Computed values

| Compound | System | Method | Result |
|---|---|---|---|
| gaseous HfCp2Br2⁺ | doublet, cation of: dibromobis(cyclopentadienyl)hafnium | ωB97X-D3(BJ) | highest Hirshfeld spin population on one cyclopentadienyl ligand 0.49; Hirshfeld spin population ρ$_{spin}$ of each Br 0.07 |
| gaseous TiCp2Me⁻ | triplet, anion of: bis(cyclopentadienyl)(methyl)titanium | ωB97X-D3(BJ) | highest Hirshfeld spin population on one cyclopentadienyl ligand 0.21; sum of Hirshfeld atomic spin populations over the methyl ligand 0.04 |